compound; space group; theory; calculated optical absorption onset relative to E_g [eV]; photon energy at which the direct absorption coefficient reaches 10 μm⁻¹ [eV]; α at 589 nm (direct transitions only) [per μm]; ideal solar cell efficiency η (thickness L = 0.5 μm, direct absorption) [%]
Ca2MnPtO6; C2/m; r2SCAN+U shifted to the HSE06 gap; 0.33; 2.12; 9.2; 21.4
Li3 Sc2 Se6 U1; C2/m; r2SCAN shifted to the HSE06 gap; 0.03; 1.17; 4.4; 28.4